DFT results

Crystal, Case, Theory, Remark, Result
an adlayer of EtCp on Al-terminated NiAl(100), 1.0 nm² cell, optB88-vdW//rev-vdW-DF2, "not checked against measurements; at best metastable in rev-vdW-DF2; a forced packing, past saturation", "average formation energy per adsorbate at a coverage of 5.0 nm⁻², relative to gas-phase CH4 and H2 6.25 eV"
CH3C adsorbed on Al/Ru-terminated RuAl(110), surface cell area 1.01 nm², optB88-vdW//rev-vdW-DF2, not checked against measurements, "average formation energy per adsorbate at a coverage of 1.0 nm⁻², relative to gas-phase CH4 and H2 1.02 eV; average formation energy per adsorbate at a coverage of 2.0 nm⁻², relative to gas-phase CH4 and H2 1.01 eV; average formation energy per adsorbate at a coverage of 3.9 nm⁻², relative to gas-phase CH4 and H2 1.10 eV; average formation energy per adsorbate at a coverage of 5.9 nm⁻², relative to gas-phase CH4 and H2 1.27 eV; average formation energy per adsorbate at a coverage of 6.9 nm⁻², relative to gas-phase CH4 and H2 1.33 eV; average formation energy per adsorbate at a coverage of 7.9 nm⁻², relative to gas-phase CH4 and H2 1.38 eV"
adsorbed HCOO on the (100) surface of rhodium, surface cell area 1.16 nm², RPBE//rev-vdW-DF2, -, "average formation energy ΔE_form per adsorbed species at 0.9 adsorbates/nm², with gaseous H2O, CH4 and H2 as references 1.84 eV; average formation energy ΔE_form per adsorbed species at 2.6 adsorbates/nm², with gaseous H2O, CH4 and H2 as references 1.88 eV; average formation energy ΔE_form per adsorbed species at 4.3 adsorbates/nm², with gaseous H2O, CH4 and H2 as references 1.88 eV; average formation energy ΔE_form per adsorbed species at 5.2 adsorbates/nm², with gaseous H2O, CH4 and H2 as references 1.90 eV; average formation energy ΔE_form per adsorbed species at 6.9 adsorbates/nm², with gaseous H2O, CH4 and H2 as references 2.05 eV; average formation energy ΔE_form per adsorbed species at 7.7 adsorbates/nm², with gaseous H2O, CH4 and H2 as references 2.33 eV"
"CH/η2-CuAl(001) (Al/Cu-terminated, b < c < a setting)", surface cell area 1.23 nm², optB88-vdW//rev-vdW-DF2, not checked against measurements; the surface itself rearranges; at best metastable in rev-vdW-DF2; lies above a mixture of thinner and denser layers in rev-vdW-DF2, "average formation energy per adsorbate at a coverage of 10.6 nm⁻², relative to gas-phase CH4 and H2 1.85 eV"
atomic phosphorus adlayer on the θ-CuAl2(101) surface with Al/Cu termination, surface cell area 1.41 nm², optB88-vdW//rev-vdW-DF2, "not checked against measurements; the surface itself rearranges; at best metastable in rev-vdW-DF2; may be far too high, as forms that rebuild the surface were set aside", "average formation energy per adsorbate at a coverage of 14.9 nm⁻², relative to gas-phase PH3 and H2 -0.36 eV"
an adlayer of MeCp on Ir(100), 1.86 nm² cell, RPBE//rev-vdW-DF2, "not checked against measurements; a forced packing, past saturation", "average formation energy per adsorbate at a coverage of 3.2 nm⁻², relative to gas-phase CH4 and H2 6.88 eV"
CN adlayer on the Al-terminated Ni2Al3 (10-11) facet, surface cell area 1.21 nm², RPBE//rev-vdW-DF2, "not checked against measurements; the surface itself rearranges; may be far too high, as forms that rebuild the surface were set aside", "average formation energy ΔE_form per adsorbed species at 10.8 adsorbates/nm², with gaseous CH4, NH3 and H2 as references 3.14 eV"
layer of I atoms on the Al-terminated (110) facet of D0₂₃-type ZrAl3, surface cell area 1.47 nm², RPBE//rev-vdW-DF2, not checked against measurements, "average formation energy per adsorbate at a coverage of 0.7 nm⁻², relative to gas-phase I2 -1.69 eV; average formation energy per adsorbate at a coverage of 2.0 nm⁻², relative to gas-phase I2 -1.70 eV; average formation energy per adsorbate at a coverage of 2.7 nm⁻², relative to gas-phase I2 -1.55 eV; average formation energy per adsorbate at a coverage of 4.1 nm⁻², relative to gas-phase I2 -1.46 eV; average formation energy per adsorbate at a coverage of 4.8 nm⁻², relative to gas-phase I2 -1.37 eV; average formation energy per adsorbate at a coverage of 5.4 nm⁻², relative to gas-phase I2 -1.26 eV"